First-principles data

Formula	System	Method	Remark	Lattice parameter a [Å]	c [Å]
(Ca, V) co-doped layered hexagonal AlN with 16.7% Ca and 8.33% V on the cation sites, layers held flat	unstressed, disorder represented by a single Al36Ca8V4N48 quasirandom cell	DFT-PBEsol	not checked against measurements	3.417	4.276